compound; space group; theory; magnetic moment per atom [μB/atom]
LiTa(BO3)2; R-3; r²SCAN; 0.00
orthorhombic BaH8Mg2Rh; #47; GGA-PBEsol; 0.00
tetragonal GePtSr; #109; r²SCAN; 0.00
monoclinic In2KP2; #10; r²SCAN; 0.00
cubic AlBr3Cl4Te; #198; r2SCAN+D4; 0.00
hexagonal AcAuPd; #194; r²SCAN; 0.00
tetragonal AsLaRh; #109; r²SCAN; 0.00
hexagonal CuSnZr; #186; r²SCAN; 0.00